We ran r2SCAN on Mo₃C₂ (R3̄c, no. 167) and found that its density of states N(E) averaged over approximately E_F ± 0.2 eV is 0.715 states/eV per atom.
We ran SCAN on ZnLiPt (I4mm, no. 107) and found that its density of states N(E) averaged over approximately E_F ± 0.2 eV is 0.213 states/eV per atom and its ⟨v_F⟩ is 8.723 10⁵ m/s.